DFT results

Crystal, Space group, Case, Method, Average distance between the defect B and its 3 neighbouring Si atoms in a supercell of 64 lattice sites sampled at a single k-point [angstrom], Average distance between the defect S and its 3 neighbouring Si atoms in a supercell of 64 lattice sites sampled at a single k-point [angstrom]
diamond cubic silicon, "Fd-3m, cubic", "complex of substitutional boron and substitutional sulfur, charge 0, C3v symmetry", RPBE at r²SCAN's lattice, 2.027, 2.353